At the r²SCAN level, a (010)-oriented PbSi₂Ge₃ surface in Imm2, #44 (film thickness 6.1 Å) shows a DOS within ~0.2 eV of EF of 0.249 states/eV per atom. At the revPBE level, a (100)-oriented D022-ordered CrNi₃ surface (film thickness 3.5 Å) (remark: not the ground state) shows a DOS within ~0.2 eV of EF of 1.376 states/eV per atom, a spin polarisation near the Fermi level of 51.57 % and a largest atomic spin magnetic moment of 3.047 μ_B. According to GGA-PBE, a (001)-oriented KFeSe₂ surface in C2/c, #15 (film thickness 7.8 Å) (remark: not the ground state; doubtful) has a DOS within ~0.2 eV of EF of 0.507 states/eV per atom. At the r2SCAN+D3(BJ) level, a sheet of TaSnS3Se in Pm (2 layers) shows a DOS within ~0.2 eV of EF of 0.387 states/eV per atom. At the DFT-LDA level, a (100)-oriented rutile vanadium dioxide surface in P4₂/mnm, #136 (film thickness 6.9 Å) shows a DOS within ~0.2 eV of EF of 0.491 states/eV per atom, a spin polarisation near the Fermi level of 63.71 % and a largest atomic spin magnetic moment of 1.364 μ_B. At the GGA-PBEsol level, a (100)-oriented Pt₃Se₄Te₂ surface in C2/m, #12 (film thickness 6.7 Å) (remark: doubtful) shows a DOS within ~0.2 eV of EF of 0.358 states/eV per atom. According to DFT-LDA, a two-dimensional (2D) nanosheet of HfZrS₂Te₂ in Pm, #6 (1 monolayer) (remark: doubtful: the k-mesh, or the interpolation on it, may be too coarse) has a DOS within ~0.2 eV of EF of 0.211 states/eV per atom. According to revPBE, a (100) film of MgAg3 (about 8 Å thick) (remark: doubtful) has a DOS within ~0.2 eV of EF of 0.320 states/eV per atom.